Simulation summary

Formula & Symmetry & Case & Method & Result \\
\hline
Ga5Al3N8 & Cm & +1.2% biaxial strain in the (001) plane & LDA & calculated direct gap E_g,dir 2.368 eV \\
LaBiAl2O6 & R32 & - & MACE-MPA-0 (machine-learned potential) & enthalpy of formation -2.83 eV per atom \\
Ni1 Pd1 Si2 & P21/m, monoclinic & - & PBE & N(E) within ~0.2 eV of E_F 0.332 states/eV per atom \\
Mg2SiCO6 & R32 & - & SevenNet-l3i5+D3(BJ) (machine-learned potential) & volume per atom 10.1 Å3/atom \\
Ba1 Hf1 O6 Sr1 Ti1 & F-43m, cubic & - & PBE & enthalpy of formation -3.20 eV per atom \\
hexagonal YPdAl & P-62m, hexagonal & under biaxial strain of -3% in the (11-20) plane & PBE & volume per atom 19.6 Å3/atom \\
In1 N4 Sc2 Y1 & I-4m2, tetragonal & -3% [001] uniaxial strain & PBEsol & cell parameter a 4.667 Å; unit-cell edge length c 8.964 Å; mass per unit volume 5.949 g cm⁻³; mean nearest-neighbour distance 2.200 Å; distance from indium to the closest atom in its first coordination shell 2.328 Å; maximum distance from In to its first-shell neighbors 2.335 Å \\
H2 K1 Na1 Te2 & Pm, monoclinic & +1.2% [010] uniaxial strain & PET-MAD-S 1.6 (machine-learned potential) & volume per atom 27.5 Å3/atom \\
MgCdHg2S4 & Pmm2 & - & r2SCAN & enthalpy of formation -0.70 eV per atom \\
ThAu & Cmcm & +1.5% biaxial strain in the (001) plane & PBEsol & calculated VBM–CBM gap 0.00 eV \\
zirconium disulfide (ZrS2) & P-3m1, trigonal & pressurized to 3 GPa & HSE06 & calculated direct gap E_g,dir 2.047 eV \\
Al1 B2 N3 & P-6m2, hexagonal & - & PBE+D3(BJ) & cell parameter a 2.701 Å; mass per unit volume 2.348 g cm⁻³; mean nearest-neighbour distance 1.592 Å \\